| Crystal | Space group | Case | Method | Remark | Result |
|---|---|---|---|---|---|
| ScSi | Cmcm | Si on Sc's site | r2SCAN + dilute-defect thermodynamics with r2SCAN vibrations | not checked against measurements | log10 of the equilibrium concentration per lattice site at 400 °C (stoichiometric crystal) -20.4; log10 of the equilibrium concentration per lattice site at 400 °C (0.2 at.% excess Sc) -45.9; log10 of the equilibrium concentration per lattice site at 400 °C (0.2 at.% excess Si) -2.7 |
| OsSi | Pm-3m | interstitial Os, Os-Os dumbbell on Os's site, oriented about ⟨01-1⟩ | RPBE + dilute-defect thermodynamics with r2SCAN vibrations | not checked against measurements; uses lower magnetic states in which it wasn't relaxed | log10 of the equilibrium concentration per lattice site at 400 °C (stoichiometric crystal) -53.1; log10 of the equilibrium concentration per lattice site at 400 °C (0.2 at.% excess Os) -48.5; log10 of the equilibrium concentration per lattice site at 400 °C (0.2 at.% excess Si) -57.8 |
| Al | Fm-3m | V_Al defect | r2SCAN + dilute-defect thermodynamics with r2SCAN vibrations | this method missed its lab check on diffusion in compounds, but not in pure metals | log10 of the equilibrium concentration per lattice site at 400 °C -4.9 |
| NiAl₃ | Pnma | Al_Ni–Ni_i complex, minimum-energy arrangement from the configurations searched | PBEsol + dilute-defect thermodynamics with r2SCAN vibrations | not checked against measurements | log10 of the equilibrium concentration per lattice site at 400 °C (stoichiometric crystal) -14.0; log10 of the equilibrium concentration per lattice site at 400 °C (0.2 at.% excess Al) -12.4; log10 of the equilibrium concentration per lattice site at 400 °C (0.2 at.% excess Ni) -15.1 |